DFT results

According to optB88-vdW//rev-vdW-DF2, the conversion of ZnCl* + H* to Zn* + HCl* over the rhodium (111) surface (remark: the same calculation in rev-vdW-DF2 missed its lab check; no saddle, and the path may rise further) has an energy of the highest point on the proposed path relative to the reactants adsorbed separately of 1.31 eV.
At the rev-vdW-DF2 level, the reaction MoBr* + H* → Mo* + HBr* on Mo(111) (remark: this method missed its lab check; probably too high; no saddle, and the path may rise further; the top lies below the separated reactants or products) shows an energy of the highest point on the proposed path relative to the reactants adsorbed separately of 2.26 eV.
According to RPBE//rev-vdW-DF2, the reaction of adsorbed IrF5 with adsorbed AlH3F to form adsorbed IrHF5 and AlH2F on Ir(111) (remark: a bond is so stretched that an adsorbate may be little more than its pieces; the barrier may be far too high, as the path may not begin at the reactant's lowest pose; no saddle, and the path may rise further) has an energy of the highest point on the proposed path relative to the reactants adsorbed separately of 2.29 eV.
According to r2SCAN+rVV10//rev-vdW-DF2, the reaction ZrCl* + H* → Zr* + HCl* on Si-terminated ZrSi2(021) (axes c < a < b) (remark: the same calculation in rev-vdW-DF2 missed its lab check; probably too high; no saddle, and the path may rise further; the top lies below the separated reactants or products) has an energy of the highest point on the proposed path relative to the reactants adsorbed separately of 2.78 eV.
At the rev-vdW-DF2 level, the reaction Al(CH3CH(CH2)CH3)2* + RhCl(PF3)2* → Al(CH3CH(CH2)CH3)2Cl* + Rh(PF3)2* on Al/Rh-terminated RhAl(110) (remark: this method missed its lab check; no saddle, as the path falls straight to the products) shows an energy of the highest point on the proposed path relative to the reactants adsorbed separately of 0.11 eV.
At the rev-vdW-DF2 level, HCl_ads + O_ads -> OH_ads + Cl_ads on CoSi(100) (mixed Co/Si-terminated) (remark: this method missed its lab check; no saddle, as the path falls straight to the products) shows an energy of the highest point on the proposed path relative to the reactants adsorbed separately of 0.10 eV.
At the r2SCAN+rVV10//rev-vdW-DF2 level, RuCl2(CO)3* + AlCl2* → RuCl(CO)3* + AlCl3* on RuAl(100) (Al termination) (remark: the same calculation in rev-vdW-DF2 missed its lab check; no saddle, as the path falls straight to the products) shows an energy of the highest point on the proposed path relative to the reactants adsorbed separately of 0.13 eV.
At the RPBE//rev-vdW-DF2 level, Cl* + HI* → I* + HCl* on Cu(111) (remark: no saddle, as the path falls straight to the products; the top lies below the separated reactants or products) shows an energy of the highest point on the proposed path relative to the reactants adsorbed separately of -0.04 eV.
According to RPBE//rev-vdW-DF2, Al(C2H5)3F* + TiF3* → Al(C2H5)2F* + Ti(C2H5)F3* on Al3Ti(110) (Al termination) (remark: no saddle was found on the path) has an energy of the highest point on the proposed path relative to the reactants adsorbed separately of 0.34 eV.
At the optB88-vdW//rev-vdW-DF2 level, the reaction TiBr4* + SiI3* → TiBr3* + SiBrI3* on Si-terminated TiSi(210) (axes b < c < a) (remark: the same calculation in rev-vdW-DF2 missed its lab check; an adsorbate has partly split; close to its periodic image, so may depend on the cell's size; a lower path, on which other bonds change too, may exist; a much lower path may exist; no saddle was found on the path) shows an energy of the highest point on the proposed path relative to the reactants adsorbed separately of 1.67 eV.
At the rev-vdW-DF2 level, the reaction ZnCl* + H* → Zn* + HCl* on W(110) (remark: this method missed its lab check; no saddle was found on the path) shows an energy of the highest point on the proposed path relative to the reactants adsorbed separately of 2.16 eV.
According to RPBE//rev-vdW-DF2, the reaction NH3* + O* → NH2* + OH* on Si-terminated NiSi2(111) (remark: no saddle, as the path falls straight to the products; the top lies below the separated reactants or products) has an energy of the highest point on the proposed path relative to the reactants adsorbed separately of -0.59 eV.
At the r2SCAN+rVV10//rev-vdW-DF2 level, the reaction IrH* + H* → Ir* + H2* on Si-terminated IrSi(011) (axes b < a < c) (remark: the same calculation in rev-vdW-DF2 missed its lab check; a stray imaginary mode, so a lower structure may lie near; a lower minimum lies just before the saddle; no saddle was found on the path) shows an energy of the highest point on the proposed path relative to the reactants adsorbed separately of 1.29 eV.
At the RPBE//rev-vdW-DF2 level, Al(C2H5)3* + TaCl5* → Al(C2H5)3Cl* + TaCl4* on Al3Ta(110) (Al termination) (remark: the program warned about an electronic state; close to its periodic image, so may depend on the cell's size; a lower path, on which other bonds change too, may exist; a much lower path may exist; no saddle was found on the path; further bonds break past the saddle) shows an energy of the highest point on the proposed path relative to the reactants adsorbed separately of 1.93 eV.
At the RPBE//rev-vdW-DF2 level, the reaction RuOF4* + Si(CH3)3* → RuOF3* + SiF(CH3)3* on Ru(0001) (remark: no saddle, as the path falls straight to the products; further bonds break past the saddle) shows an energy of the highest point on the proposed path relative to the reactants adsorbed separately of 0.45 eV.